Computed values

- clean w-ZnO(10-10), ligand transfer O* + PF5 → O-PF4* + F*, which hands F to a top Zn atom (originally bonded to 3 O), 1.34 nm² cell: transition-state theory on rev-vdW-DF2//r2SCAN+rVV10 (remark: not checked against measurements) log10 k (k in s⁻¹) at 150 °C, starting from the adsorbed state 8.6, log10 k (k in s⁻¹) at 250 °C, starting from the adsorbed state 9.4, log10 k (k in s⁻¹) at 350 °C, starting from the adsorbed state 10.0
- intermediate in H₃PO₄-assisted hydrolysis of the Si-Ge bond of SiH(GeH₃)(OH)-GeH₃, a SiGe cluster model, in aqueous solution, 3 further explicit waters, etchant at 1 mol/L, direct path with no adduct; at this point: with the bond broken and a new group on the center: B3LYP-D4/C-PCM internuclear distance of the scissile Si–Ge bond to the leaving group 4.269 Å
- a free-standing (101) film of 5 cation layers cut from tetragonal (P42/nmc) Hf0.5Zr0.5O2, indexed on a 3.6 × 3.6 × 5.2 Å cell, Hf and Zr in alternate planes, with 1 HF taken up on each face per 45 Å² cell: r2SCAN+rVV10 (remark: not checked against measurements; the bare film is only metastable) ΔE_ads per HF vs. the bare slab (exothermic if negative) -2.419 eV
- amorphous phase of In-Ga-Zn-O with 1:1:2 cation stoichiometry, Ga atom (bonded to 5 O; to 4 O without the defect; 3.46 Å from the defect) at an O vacancy holding one H (charge -1; as H on metal; the missing O was bonded to 1 In, 1 Ga and 2 Zn; nearest metals In at 2.0 Å, Zn at 2.0 Å, Zn at 2.1 Å, Ga at 2.2 Å and Zn at 3.4 Å): LAK on r2SCAN geometries (remark: such values missed their lab check; a learned potential made the glass; metals trap two of the electrons, and in HSE06 such forms are almost never as stable as charge +1) ⁷¹Ga quadrupole coupling constant (C_Q) 13.1 MHz
- wet-etch step in which F⁻, with NH₄⁺ present, breaks the Si-Si bond of SiHF-Si on an edge of a ten-atom silicon cluster terminated by H (cluster model of the (100) Si face), in aqueous solution, 3 further explicit waters, etchant at 1 mol/L, its parts already together, associative path: r2SCAN-D4/SMD//B3LYP-D4 (remark: this method missed its lab check; B3LYP-D4 and ωB97M-V disagree, so the saddle may be misplaced) free energy of activation ΔG_act (25 °C, max. rise from reactants or any prior minimum) 59.6 kJ/mol, log₁₀(k_TST/s⁻¹) per bond (25 °C, [preassociated etchant] = 1 M) 2.4
- 4H-SiC with a nitrided SiO₂ dielectric on its polar faces, C atom (bonded to 4 Si at 1.81 to 1.87 Å; 2.8 Å from the defect's centre; 1.5 Å into the 4H-SiC from the interface at the Si face (0001) of 4H-SiC) at interstitial H (charge -1; 0.7 Å into the amorphous SiO2 from the interface at the Si face (0001) of 4H-SiC) in a stack: HSE06 hybrid DFT (remark: one small model of the interface) IAO partial charge on C in the ground state -1.09 e
- (2×1)-reconstructed Si(100) surface with each dimer capped by one NH₂ and one H and all NH₂ on the same side of the row, band of the Mo-Cl stretch of Cl bonded to Mo (mixed with the wag of NH2 bonded to Si; motion of the slab's own bonds; 2 modes per cell) at the reacting site after the step N-H* + MoO2Cl2 → N-MoO2Cl* + HCl, 1.2 nm² cell: DFT (PBEsol) (remark: the product may have lower forms) mean length of the bonds involved in the stretch 2.269 Å
- α-cristobalite SiO₂(101) surface with 4.9 NH₂ groups per nm², Cl atom (in Cl5Si2; bonded to Si; one of 5 alike) of the adsorbed product of the step N-H* + Si2Cl6 → N-Si(SiCl3)Cl2* + HCl (SiCl3 = trichlorosilyl), coverage 0.61 per nm²: r2SCAN ΔSCF on r2SCAN+rVV10 geometries (remark: not checked against measurements; one of several forms of this termination; the surface is metastable, as it has a lower form; the product may have lower forms) Cl 2p3/2 binding energy shift relative to Cl bonded to Si in gas-phase Si₂Cl₆ -1.55 eV, initial-state component of the Cl 2p3/2 binding energy shift with respect to Cl bound to Si in gaseous Si₂Cl₆ -0.95 eV, final-state effect on the Cl 2p3/2 core-electron binding energy shift from Cl bonded to Si in gaseous Si₂Cl₆ -0.60 eV
- surface reaction Al(CH₂CHCH₂)(C₂H₅)_ads → Al(C₂H₅)_ads + CH₂CHCH₂_ads on Ni₂Al₃(10-11), Al termination: harmonic transition-state theory on r2SCAN+rVV10//rev-vdW-DF2 (remark: the same calculation in rev-vdW-DF2 missed its lab check on barriers; the saddle has no imaginary mode on a rigid slab) log10 k_fwd (s⁻¹) at 200 °C 11.4, log10 k_fwd (s⁻¹) at 300 °C 11.6, log10 k_fwd (s⁻¹) at 400 °C 11.7, log10 of the reverse rate constant in s⁻¹ at 300 °C, per site at unit coverages 7.6
- amorphous In-Ga-Zn oxide (In:Ga:Zn = 3:1:1), O atom (neighbours Zn at 1.86 Å (which has 3 O), Zn at 1.93 Å (4 O), Zn at 1.94 Å (4 O); 3.38 Å from the defect) at an O vacancy with one H 3.9 Å away (charge -1; as H on metal; the missing O was bonded to 2 In and 1 Zn; the metals nearest to the vacant site are Ga at 1.1 Å, Zn at 1.8 Å, Zn at 2.0 Å, In at 3.3 Å and Zn at 3.4 Å): LAK ΔSCF on r2SCAN geometries (remark: not checked against measurements; a learned potential made the glass; it may ionize in a larger cell; metals trap two of the electrons, and in HSE06 such forms are almost never as stable as charge +1; without the cell's charged background, about 0.2 eV higher per unit of positive charge) O 1s BE shift vs. mean O BE of the defect-free film -0.60 eV
- zinc-blende GaP (F-43m), Sn on P's site, charge +1, spin 1, about C3v symmetry, nucleus: P with 4 Ga at 2.34 to 2.38 Å, 3.88 Å from the atom with the most spin, mean of 6 alike: DD-PBE0 on HSE06 geometries (remark: the ground state is unsure; the isotropic part lacks core polarization) isotropic ³¹P hyperfine coupling constant 17.1 MHz, ³¹P anisotropic hyperfine coupling constant b (A∥ = a + 2b) 12.7 MHz
- H-covered 3C-SiC(001)-2×1, neutral As atom on Si's site, 1.52 nm² cell: RPBE//r2SCAN+rVV10 (remark: r2SCAN+rVV10 missed its lab check; a carrier lies partly on the slab's underside) segregation energy from the ninth to the top atomic layer, negative if favourable -0.53 eV, E_seg, 9th → 3rd layer, between dimer rows (negative if favorable) 0.20 eV, ΔE_seg (L9 → L3, sub-dimer-row site), <0 favourable 0.31 eV, E_seg (layer 9 → layer 1), with that site's H released as ½ H₂(g), negative if favorable -2.43 eV
- amorphous phase of In-Ga-Zn-O with 3:2:1 cation stoichiometry, Zn atom (bonded to 5 O; 2.85 Å from the defect) at interstitial H (charge +1; as a hydroxyl; nearest metals In at 2.3 Å, In at 2.5 Å, In at 2.6 Å, Zn at 2.7 Å and In at 2.8 Å): r2SCAN meta-GGA (remark: not checked against measurements; a learned potential made the glass; without the cell's charged background, about 0.2 eV higher per unit of positive charge; with the core hole its sign may differ) Zn 1s BE shift (initial state only) vs. mean Zn BE of the defect-free film 0.18 eV, Zn 1s BE shift (initial state only, same atom, defective minus pristine) 0.27 eV
- the reaction H2O* + I* → HI* + OH* on Co/Si-terminated CoSi2(110): rev-vdW-DF2 (remark: this method missed its lab check) Ea relative to separately adsorbed reactants 0.59 eV
- nickel monosilicide (No. 62), C_Ni–H_i pair (with C off-center), MnP type structure, 96-site supercell, 2.57 Å apart, sharing 1 host neighbour, C beside 4 Si and 1 Ni, H beside 2 Ni and 2 Si: RPBE on rescaled r2SCAN geometries (remark: not checked against measurements; may include binding to the vacancy beside C; the interaction reaches far, so further shells and periodic images may matter) Eb (positive if bound) 0.056 eV
- the reaction HCOOH* → HCO* + OH* on Rh(211) precovered with 5.6 Cl per nm², 1.07 nm² cell: r2SCAN+rVV10//rev-vdW-DF2 (remark: the same calculation in rev-vdW-DF2 missed its lab check on clean surfaces' barriers; the barrier may be too high, as the path starts above the reactants' lowest state; the layer rearranges into a higher form than its reference, and a lower one may exist; the slab's lower magnetic state isn't used) activation energy from the adsorbed reactant 0.91 eV, reverse activation energy relative to the separately adsorbed products 0.67 eV, transition-state level on the energy profile, with the gas-phase reactant as zero 0.16 eV, change in apparent activation energy relative to the clean surface, both measured from the gas phase 0.74 eV